First-principles data

[r2SCAN on r2SCAN+rVV10 geometries] 6-cation-layer brookite TiO₂(100) slab in vacuum, indexed on a 9.2 × 5.4 × 5.1 Å cell, with 1 × (O replaced by 2 Cl) on each face per 28 Å² cell (remark: not checked against measurements; these methods wrongly put other TiO2 phases below rutile): energy relative to the bulk rutile (P42/mnm) phase and free HCl and H2O at 0 K = 200.7 meV per cation, energy of the crystal that it was cut from relative to the bulk rutile (P42/mnm) phase = -28.7 meV per cation